We ran HSE06 on r2SCAN geometries on a Zn atom (neighbours O at 1.86, 2.07 and 2.10 Å; H at 1.59 Å; nearest metal Ga at 2.72 Å; 1.59 Å from the defect) at interstitial H (charge -1; as H on metal; nearest metals Zn at 1.6 Å, Zn at 1.7 Å, Ga at 2.5 Å, Ga at 2.8 Å and In at 3.5 Å) in amorphous InGaZnO4 (remark: such values missed their lab check; a learned potential made the glass; usually not the lowest form at this charge; includes a lasting rearrangement of the glass) and found that its quadrupole coupling C_Q of ⁶⁷Zn is -33.0 MHz and its field-gradient asymmetry η is 0.81.